## BaYAuSe2S in Cmcm
r²SCAN+rVV10 results
energy spacing of the two uppermost valence bands: 0.15 eV